Computed values

* OH-terminated amorphous HfO2 (6.7 OH nm⁻²), MoCl5 adsorbed on a full inhibitor layer of acetylacetone (enol) (bound by Hacac + OH* → C5H7O2* + H2O; 3.3 per nm²), 1.19 nm² surface unit cell: HSE06-D3(BJ)//r²SCAN+rVV10 (remark: not checked against measurements; an electron may have moved between the precursor and the surface; its electronic state is in doubt; one patch of a glass that a learned potential made; the adsorbed precursor is ionized, so this holds only at about one per cell) molecular adsorption energy (negative if bound) -0.88 eV
* OH-terminated amorphous SiO2 (4.1 OH nm⁻²), bis(hexafluoroacetylacetonato)copper adsorbed on a full inhibitor layer of (dimethylamino)trimethylsilane (bound by SiMe3(NMe2) + H* → SiC3H9* + C2H7N; 2.8 per nm²), less one molecule per cell,, 1.45 nm² surface unit cell: rev-vdW-DF2//r²SCAN+rVV10 (remark: not checked against measurements; one patch of a glass that a learned potential made; the slab has a lower form) molecular adsorption energy (negative if bound) -0.83 eV
* TiN (100), bare, bis(ethylcyclopentadienyl)ruthenium adsorbed on a full inhibitor layer of benzaldehyde (bound by benzaldehyde → benzaldehyde*; 2.2 per nm²), 1.78 nm² surface unit cell: r²SCAN+rVV10 (remark: not checked against measurements) molecular adsorption energy (negative if bound) -0.88 eV
* clean W(110) surface, tetrakis(dimethylamido)hafnium adsorbed on a full inhibitor layer of 1-hexene (bound by BuCHCH2 → C6H11* + ½ H2; 3.4 per nm²), less one molecule per cell,, 1.48 nm² surface unit cell: optB88-vdW//r²SCAN+rVV10 (remark: not checked against measurements) molecular adsorption energy (negative if bound) -1.16 eV
* bare Ru(0001), tricarbonyl(trimethylenemethane)ruthenium adsorbed on a full inhibitor layer of hexafluoroacetylacetone (enol) (bound by Hhfac → C5HO2F6* + ½ H2; 2.5 per nm²), 1.57 nm² cell: optB88-vdW//r²SCAN+rVV10 (remark: not checked against measurements) molecular adsorption energy (negative if bound) -0.58 eV